Simulation summary

## aqueous cleavage of the Si-Si bond of SiH-Si under the dimer of a nine-atom cage cut from Si(100) and capped with H (a cluster model of silicon) by water, 3 further explicit waters, in pure water, direct path with no adduct
LC-ωPBE-D3(BJ)/SMD//B3LYP-D4 results
remark: this method missed its lab check
Gibbs energy of the reactant complex relative to the separated reactants (25 °C): 21.9 kJ/mol
Gibbs energy of the first transition state relative to the separated reactants (Si-O forms, Si-Si breaks and 2 H transfers, 25 °C): 140.7 kJ/mol
Gibbs energy of the intermediate relative to the separated reactants (with the bond broken and a new group on the center, 25 °C): 121.5 kJ/mol
Gibbs energy of the second transition state relative to the separated reactants (2 H transfers, 25 °C): 116.7 kJ/mol
Gibbs energy of the product complex relative to the separated reactants (25 °C): -24.5 kJ/mol